Compound, Space group, Functional, Result
orthorhombic Ce2Ru2Zn, Immm, r2SCAN-L, "near-Fermi-level density of states (DOS, window half-width ≈ 0.2 eV) 1.518 states/eV per atom"
cubic ScTaMo4, F-43m, HSE06, min. optical phonon freq. at Γ (imag. as negative) 141.8 cm⁻¹